First-principles data

According to r²SCAN-L, WCoNi2 in I-4m2 has a density of electronic states g(E) within roughly 0.4 eV on either side of the Fermi level of 0.791 states/eV per atom.
According to DFT (LDA), orthorhombic Co<sub>2</sub>S<sub>2</sub>Sc<sub>7</sub> in Imm2, no. 44 has a density of electronic states g(E) within roughly 0.4 eV on either side of the Fermi level of 0.868 states/eV per atom.
At the DFT-HSE06 level, the tetragonal Pb<sub>2</sub>SSe<sub>3</sub>Sn<sub>2</sub>(110) surface in P4mm, no. 99 (11.9-Å-thick slab) shows a VBM depth below vacuum of 4.4 eV.
At the r²SCAN+SOC level, the (100) surface of PtAuCuIn in I-4m2 (4.0 Å film) shows a specific surface energy of 1.1 J/m².
According to DFT-r2SCAN, monoclinic Al<sub>3</sub>InSc<sub>2</sub>Te<sub>8</sub> in C2/m, no. 12 has a volume per atom of 30 Å3/atom.
At the DFT-r2SCAN level, orthorhombic NbTaW<sub>2</sub> in Immm, no. 71 shows a density of electronic states g(E) within roughly 0.4 eV on either side of the Fermi level of 0.740 states/eV per atom, a G<sub>Hill</sub> of 67.46 GPa, a Hill Young's modulus E<sub>H</sub> of 185.7 GPa, a Poisson's ratio (Hill) of 0.376, an aggregate compressional wave velocity V<sub>P</sub> of 4.628 km s⁻¹ and a polycrystalline transverse sound velocity of 2.060 km s⁻¹.
At the DFT (LDA) level, the (010) surface of VCr2 in Cmcm (18.2 Å film) (remark: doubtful: it includes the strain energy of another functional's geometry) shows a specific surface energy of 3.6 J/m².
At the r²SCAN+D3(BJ) level, F<sub>O</sub> (site 2 of 3) in orthorhombic BaCl<sub>2</sub>O<sub>6</sub> in Fdd2, no. 43 (1 out of 24) shows a total spin moment per cell of 1 Bohr magnetons and a largest single-site spin moment (m<sub>max</sub>) of 0.235 Bohr magnetons.
According to HLE17, Nb8AsP7 in P1 has a computed gap between the highest occupied and lowest unoccupied levels of 0.000 eV.
According to DFT-r2SCAN, v<sub>Sn</sub><sup>×</sup> (site 1 of 3) in tetragonal Ca<sub>2</sub>Ir<sub>3</sub>RhSn<sub>4</sub> in P-4m2, no. 115 (30-atom cell, μ<sub>i</sub> = μ<sub>i</sub>(pure element)) has a formation energy E<sub>f</sub> of 2.4 eV.
At the MS-B86bl level, Te<sub>i</sub><sup>×</sup> in hexagonal Sb<sub>2</sub>Sc<sub>3</sub>Te in P6<sub>3</sub>/mmc, no. 194 (48 atoms per supercell) shows a density of electronic states g(E) within roughly 0.4 eV on either side of the Fermi level of 0.395 states/eV per atom.
According to v2-sregTM, v<sub>Ta</sub><sup>×</sup> in trigonal Ba<sub>3</sub>NaO<sub>9</sub>Ta<sub>2</sub> in P-3m1, no. 164 (45 atoms per supercell) has a density of electronic states g(E) within roughly 0.4 eV on either side of the Fermi level of 0.674 states/eV per atom.
According to MS-PBEl, Ga substituting for Si (site 2 of 2) in LaThPt4Si4 in C2/m (1 in 12) (remark: doubtful: it includes the strain energy of another functional's geometry) has a substitution energy E<sub>sub</sub> of 0.1 eV.
At the DFT-HSE06 level, the (0001) surface of Ta2NbCo9 in R-3m (18.5 Å film) shows a computed band gap E<sub>g</sub> of 0.0 eV.
At the DFT-r2SCAN level, the rhombohedral AuBiMg<sub>2</sub>Pd<sub>4</sub>(11-20) surface in R-3m, no. 166 (11.3-Å-thick slab) shows a work function of 4.3 eV.
According to DFT-PBEsol, orthorhombic FeIn<sub>2</sub>Ni<sub>5</sub>Pt<sub>8</sub> in Fmmm, no. 69 has a density of electronic states g(E) within roughly 0.4 eV on either side of the Fermi level of 0.981 states/eV per atom, a spin polarization P close to the Fermi level of -35.76 %, a largest single-site spin moment (m<sub>max</sub>) of 3.127 Bohr magnetons and a formation energy referenced to the Pmmm phases of Fe<sub>3</sub>Pt<sub>4</sub>In and Ni<sub>3</sub>Pt<sub>4</sub>In of -26.16 meV atom⁻¹.